DFT results

According to DFT-r2SCAN, FeRu2Rh9 (P4/mmm) has a main component Vzz of the EFG tensor at Fe of -0.52 ×10²¹ V/m², an asymmetry parameter of the electric field gradient at Fe of 0.07, a main component Vzz of the EFG tensor at Ru of -0.82 ×10²¹ V/m², an asymmetry parameter of the electric field gradient at Ru of 0.22, a magnitude of CQ(Ru) of 9.08 MHz and a highest Ru NQR frequency of 2.70 MHz.